r²SCAN run on PbFCl-type NdSF (001), 20.4 Å slab finished: E_surf = 0.57 J/m²
r²SCAN run on Ru5Ir [P-62m], (10-10) surface, 8.1 Å film finished: E_surf = 3.65 J/m²
WC run on MoCoGa (110) [F-43m, No. 216], 11.8 Å slab (remark: doubtful: it includes the strain energy of another functional's geometry) finished: E_surf = 2.70 J/m²
GGA-PBEsol run on Pt3PdNi4 (110) [P4mm, No. 99], 3.8 Å slab finished: E_surf = 2.36 J/m²
HSE run on BaZnIn3 (100) [I4mm, No. 107], 9.4 Å slab (remark: doubtful: it includes the strain energy of another functional's geometry) finished: E_surf = 0.68 J/m²
EAM (force field) run on NiAu6Cu5 (001) [Immm, No. 71], 17.9 Å slab finished: E_surf = 1.30 J/m²
mBEEF run on In2Al3As5 (010) [Cm, No. 8], 8.3 Å slab (remark: doubtful: it includes the strain energy of another functional's geometry) finished: E_surf = 0.67 J/m²
HISS run on AuAlS2 [P2/c], (110) surface, 6.3 Å film (remark: doubtful: it includes the strain energy of another functional's geometry) finished: E_surf = 0.28 J/m²
TM run on AuAg5 (110) [P4/mmm, No. 123], 8.2 Å slab (remark: doubtful: it includes the strain energy of another functional's geometry) finished: E_surf = 1.34 J/m²
HSE run on CaTi2Ga4 (100) [I4/mmm, No. 139], 3.4 Å slab (remark: doubtful: it includes the strain energy of another functional's geometry) finished: E_surf = 1.58 J/m²
HSE run on Ti5Rh4Pt [P4/mmm], (101) surface, 11.4 Å film (remark: doubtful: it includes the strain energy of another functional's geometry) finished: E_surf = 2.10 J/m²
HSE12 run on Pd3Te2 (010) [Ibam, No. 72], 16.4 Å slab (remark: doubtful: it includes the strain energy of another functional's geometry) finished: E_surf = 0.38 J/m²